Simulation summary

When the Al(111) slab with a single Pt-for-Al substitution at 2.4 Å depth is calculated with BEEF-vdW on rescaled rev-vdW-DF2 geometries (remark: the same calculation in rev-vdW-DF2 missed its lab check on pure metals; reference state: run without spin, though it may be magnetic), the segregation energy (from the like site 4.7 Å deep, negative if this site is favored) is 0.03 eV.
When H atom elimination from SiH2(C2H4) upon gas-phase electron capture to leave the SiH(C2H4)⁻ anion is calculated with ωB97M-V//ωB97X-D3(BJ) (remark: not checked against measurements), the thermochemical threshold energy at 0 K is 2.19 eV.
We ran PBE0-D3(BJ)//ωB97X-D3(BJ) on the gas-phase protolysis ScCl3 + HCOOH → Sc(HCOO)Cl2 + HCl (remark: the same calculation in ωB97M-V missed its lab check on transition metals' reaction enthalpies) and found that its reaction enthalpy at 298 K is -52.8 kJ/mol.
When interstitial Mo in bixbyite In2O3 (space group Ia-3) is calculated with DFT (r2SCAN) (remark: this charge state isn't settled), the Bader charge of the Mo atom (defect charge +6) is 2.76 e, the Bader charge of the Mo atom (defect charge +5) is 2.47 e, the Bader charge of the Mo atom (defect charge +4) is 2.15 e and the Bader charge of the Mo atom (defect charge +3) is 1.79 e.
When initially bare Si(111), with adatoms and rest atoms (2×2), after adsorbing 2.6 H per nm² (1.53 nm² cell) is calculated with r²SCAN+rVV10 (remark: a rebuilt layer, which a real surface needn't reach), the number of broken back bonds in the cell is 6.
When the formation of SiHCl2SiCl3 from SiHCl3 and SiCl2 via gas-phase insertion is calculated with transition-state theory with Eckart tunneling on PBE0-D3(BJ)//ωB97X-D3(BJ) (remark: the same calculation in ωB97M-V missed its lab check on rates; may be far slower at low pressure), the log10 of the rate constant in cm³ molecule⁻¹ s⁻¹ (100 °C, high-pressure limit) is -19.2, the log10 of the rate constant in cm³ molecule⁻¹ s⁻¹ (200 °C, high-pressure limit) is -18.3, the log10 of the rate constant in cm³ molecule⁻¹ s⁻¹ (300 °C, high-pressure limit) is -17.7 and the log10 of the rate constant in cm³ molecule⁻¹ s⁻¹ (400 °C, high-pressure limit) is -17.3.
We ran HSE06 on r²SCAN+rVV10 geometries on wurtzite GaN ((0001) film at -3% biaxial strain, uniform polarization reversal through the layered hexagonal structure) and found that its calculated band gap (at the transition state) is 2.9 eV.
We ran B3LYP-D4/C-PCM on the second transition state in the aqueous cleavage of the Ge-Ge bond of GeH(OH)2-GeH3 (a cluster model of germanium) by HF (3 further explicit waters, etchant at 1 mol/L, associative path; at this point: Ge-Ge breaks) and found that its Ge-Ge distance (bond to the leaving group) is 3.572 Å and its magnitude of the imaginary frequency is 48 cm-1.
We ran r²SCAN+rVV10 on layered hexagonal (held flat) GaN with Ca on 12.5% of the cation sites and Ti on 12.5% of the cation sites (stress-free, one quasi-random Ga36Ca6Ti6N48 cell) (remark: not checked against measurements) and found that its energy relative to the wurtzite phase is 300.0 meV per formula unit.
When a single gas-phase pair of neutral Au and Pb atoms (ΔE = E_pair − ΣE_atom, lowest electronic state identified) is calculated with scalar-relativistic CCSD(T) (remark: not checked against measurements), the interaction energy (0.45 Å apart) is 8374.6 eV, the interaction energy (0.9 Å apart) is 640.8 eV, the interaction energy (1 Å apart) is 404.8 eV and the interaction energy (1.1 Å apart) is 260.6 eV.
When HNEt2 adsorbed on β-Si3N4(0001) with 6.0 NH2 and 6.0 NH per nm² (0.67 intact molecules per nm²) is calculated with ωB97M-V//r²SCAN+rVV10 (remark: not checked against measurements), the adsorption energy (negative if bound) is -0.51 eV.
When a fluorine–vacancy defect pair (FO–VSi) in sinoite (disilicon dinitride oxide) (charge -1, spin 1, about C1 symmetry, nucleus: Si with 1 O at 1.62 Å and 3 N at 1.68 to 1.74 Å, 1.68 Å from the atom with the most spin) is calculated with hybrid DFT (HSE06) (remark: the isotropic part lacks core polarization), the principal ²⁹Si hyperfine value (smallest in size) is 12.9 MHz, the principal ²⁹Si hyperfine value (middle in size) is 16.8 MHz and the principal ²⁹Si hyperfine value (largest in size) is 17.0 MHz.
When the gas-phase oxidative addition Ir(C2H4)Cp + NH3 → IrH(C2H4)(NH2)Cp is calculated with r²SCAN-D4//ωB97X-D3(BJ) (remark: the same calculation in ωB97M-V missed its lab check on activation energies), the activation enthalpy at 298 K (from separated reactants, singlet path) is -21.2 kJ/mol.
When migration of the Co_Rh–V_Rh pair in fcc rhodium (path: the lowest for long-range travel) is calculated with DFT-PBEsol (remark: this method missed its lab check), the migration volume (positive if pressure raises the barrier) is 2.1 Å³, the slope of the migration barrier with tensile biaxial strain in the (111) plane (minimum over orientations) is -73 meV/%, the slope of the migration barrier with tensile biaxial strain in the (111) plane (maximum over orientations) is -48 meV/%, the slope of the migration barrier with tensile strain under uniaxial stress along [100] (minimum over orientations) is -109 meV/% and the slope of the migration barrier with tensile strain under uniaxial stress along [100] (maximum over orientations) is 31 meV/%.
When gaseous SiCl2(NCO) (name: dichloro(isocyanato)silicon) is calculated with ωB97X-D3(BJ), the Si-Cl distance (center to ligand) is 2.040 Å, the Si-N distance is 1.702 Å, the Cl-Si-Cl angle is 109 degrees, the smallest Cl-Si-N angle is 108 degrees and the largest Cl-Si-N angle is 109 degrees.
We ran r²SCAN ΔSCF on r²SCAN+rVV10 geometries on an O atom (in C2H6AlO3; bonded to H and O; donating an H bond to O) of the adsorbed product of the step O-AlMe2* + O3 → O-AlMe(CH2-OOOH)* (earlier: AlMe3 monomer binds at O-H and loses Me as CH4) on α-cristobalite SiO2(101) with 4.9 single silanols per nm² (coverage 0.61 per nm²) (remark: its lab check passed, but had no case like this; the product may have lower forms; less sure, as electrons probably drifted into a level that the hole pulls down) and found that its core-level O 1s binding energy (from the vacuum level of the adsorbate-free surface, calibrated to one measured line) is 538.98 eV, its core-level O 1s binding-energy shift (relative to the substrate's own line) is 1.01 eV and its final-state (screening) part of the O 1s shift (relative to the substrate's own line) is -0.27 eV.